Calculated properties

Li2BeBrCl3 (R-3), temperature: 300 by Boltzmann equation in PET-MAD, on a structure that the potential relaxed and DFT didn't → κC/(κP + κC) at 300 K (phonon BTE, ML potential) 52 %, four-phonon scattering rate normalized to the total rate for heat-carrying phonons at 300 K (BTE with MLP force constants) 29 %, phonon MFP at 50% of cumulative κL at 300 K from the Boltzmann transport equation with an MLIP 2.1 nm
La3InS6 (Pnn2) by r²SCAN → ion-clamped dielectric constant 6.98, lowest Γ-point optical vibrational wavenumber 30 cm^-1, wavenumber of the highest vibrational mode at the Brillouin zone center with TO–LO splitting 371 cm^-1, mean polar phonon frequency 91 cm^-1
mercury indium sulfide (Fd-3m) by r²SCAN → magnetization M 0.0 μB per atom
Ti3Co3B2P (P-62m) by r²SCAN → density ρ 6.38 g/cm3, cohesive energy of the solid 5.65 eV per atom, electronic DOS g(EF) 0.296 per eV per atom